rev-vdW-DF2 run on CH3CH(CH3)NC(CH3)(O)NC(CH3)CH3 on Co(0001) finished: shortest O–Co bond length between adsorbate and surface = 1.92 angstrom, shortest N–Co bond length between adsorbate and surface = 2.00 angstrom, length of the longest C-C bond within the adsorbed species = 1.54 angstrom, longest C–N bond in the adsorbed species = 1.49 angstrom, C–O bond length in the adsorbate = 1.45 angstrom